Calculated properties

formula	symmetry	system	method	remark	result
wurtzite GaN	P6₃mc	Sc replacing Ga neighboring F at an interstitial site, charge 0, spin 1/2, about Cs symmetry, nucleus: N with 4 Ga at 1.93 to 1.96 Å, 2.77 Å from the atom with the most spin	r2SCAN on HSE06 geometries	this charge is never the stable one; in a test radical the isotropic part was over 25% off the all-electron value	a_iso(¹⁴N) 15.0 MHz; nitrogen-14 anisotropic hyperfine parameter (A∥ − a)/2 4.37 MHz
wurtzite AlN	P63mc	Li on Al's site next to a vacancy of N, charge -2, spin 1/2, about Cs symmetry, nucleus: N with 4 Al at 1.86 to 1.94 Å, 4.79 Å from the atom with the most spin, mean of 2 alike	PBEsol on HSE06 geometries	-	a_iso(¹⁴N) 22.3 MHz; nitrogen-14 anisotropic hyperfine parameter (A∥ − a)/2 1.76 MHz; quadrupolar coupling constant C_Q for nitrogen-14 0.15 MHz; spin-up minus spin-down electron count in the atom's Voronoi cell 0.047 electrons
beta-N₄Si₃	-	B replacing Si neighboring Mg replacing Si, charge 0, spin 1/2, about C1 symmetry, nucleus: N with 1 N at 1.44 Å, 1 Si at 1.85 Å and 1 Mg at 2.06 Å, with the most spin	PBEsol on HSE06 geometries	-	a_iso(¹⁴N) 20.6 MHz; nitrogen-14 anisotropic hyperfine parameter (A∥ − a)/2 31.1 MHz; quadrupolar coupling constant C_Q for nitrogen-14 -5.30 MHz; spin-up minus spin-down electron count in the atom's Voronoi cell 0.596 electrons
hexagonal BN	-	Si replacing B neighboring a B vacancy, at the measured lattice, charge -1, spin 1/2, about C1 symmetry, nucleus: N with 2 B at 1.39 Å, 2.61 Å from the atom with the most spin	r2SCAN on HSE06 geometries	in a test radical the isotropic part was over 25% off the all-electron value	a_iso(¹⁴N) 76.3 MHz; nitrogen-14 anisotropic hyperfine parameter (A∥ − a)/2 13.9 MHz